Simulation summary

| crystal | space group | system | theory | result | measured |
|---|---|---|---|---|---|
| NiSi2P3 | No. 44 | +1% strain applied along the [100] axis | MACE-MPA-0 (machine-learned potential) | lowest optical phonon frequency at Γ (imaginary shown as negative) 99.01 cm⁻¹ | - |
| B19 MoRh | No. 51 | shear strain of +3% between the [100] and [001] directions | HSE06 | lowest optical phonon frequency at Γ (imaginary shown as negative) 130.2 cm⁻¹ | - |
| brookite titanium(IV) oxide | No. 61 | - | r²SCAN | lowest optical phonon frequency at Γ (imaginary shown as negative) 123.9 cm⁻¹ | - |
| ordered MgS0.6Se0.4 | No. 8 | under biaxial strain of +2.4% in the (001) plane | PBEsol | lowest optical phonon frequency at Γ (imaginary shown as negative) 68.44 cm⁻¹; one-third of the trace of the high-frequency dielectric tensor 4.430; zero-frequency electronic refractive index (directional average) 2.105 | - |
| CuInSSe | No. 24 | -0.75% strain applied along the [001] axis | r²SCAN | lowest optical phonon frequency at Γ (imaginary shown as negative) 61.54 cm⁻¹ | - |
| chalcopyrite silver aluminium diselenide | - | uniaxial ε_[100] = +2%, ε⊥ = 0 | r²SCAN | lowest optical phonon frequency at Γ (imaginary shown as negative) 29.67 cm⁻¹; one-third of the trace of the high-frequency dielectric tensor 6.079; zero-frequency electronic refractive index (directional average) 2.466 | unstrained AgAlSe2 (chalcopyrite, I-42d): refractive index 2.47 |
| B2 AuMg | - | under biaxial strain of +1.5% in the (001) plane | WC | lowest optical phonon frequency at Γ (imaginary shown as negative) 207.8 cm⁻¹ | - |
| SiSTe | No. 166 | under biaxial strain of -0.75% in the (0001) plane | HSE06+D3(BJ) | lowest optical phonon frequency at Γ (imaginary shown as negative) 30.31 cm⁻¹ | - |
| Na3H2At | I4/mmm | +2% biaxial strain in the (001) plane | r²SCAN | lowest optical phonon frequency at Γ (imaginary shown as negative) 58.04 cm⁻¹; one-third of the trace of the high-frequency dielectric tensor 3.385; zero-frequency electronic refractive index (directional average) 1.840; optical anisotropy Δn (ne − no) 0.006 | - |
| ScPdNi4 | No. 216 | - | HSE06 | lowest optical phonon frequency at Γ (imaginary shown as negative) 133.6 cm⁻¹ | - |
| Ag2CO3 | P21/m | +0.75% biaxial strain in the (010) plane | PET-OMat-S+D3(BJ) (machine-learned potential) | lowest optical phonon frequency at Γ (imaginary shown as negative) 16.32 cm⁻¹ | - |
| Mg2Hg5S7 | No. 160 | shear strain of +1.5% between the [0001] and [1-100] directions | r²SCAN | lowest optical phonon frequency at Γ (imaginary shown as negative) 15.61 cm⁻¹ | - |